finite-field PBEsol gives those unreacted O-H bonds that were held in place (17 per cell) around the step O-H* + SiPh(OMe)3 → O-SiPh(OMe)2* + MeOH on hydroxylated α-Al2O3(0001), with 15.3 bridging OH per nm² (1.4 nm² cell) (remark: not checked against measurements; each bond is taken as a local mode) a total integrated IR intensity of their stretching bands before the step (out-of-plane polarization) of 85 km/mol.